Crystal	Case	Method	Remark	C_Q(¹⁷O) [MHz]	Quadrupolar asymmetry parameter η<sub>Q</sub>
amorphous In-Ga oxide (In:Ga = 2:1)	O atom (bonded to 3 In and 1 Ga; 3.94 Å from the defect) at an O vacancy with one H 2.6 Å away (charge -1; as H on metal; the missing O was bonded to 2 In and 1 Ga; the metals nearest to the vacant site are In at 1.4 Å, In at 1.9 Å, Ga at 2.2 Å, In at 3.4 Å and In at 3.4 Å)	DFT-r2SCAN	such values missed their lab check; a learned potential made the glass; metals trap two of the electrons, and in HSE06 such forms are almost never as stable as charge +1	-1.93	0.72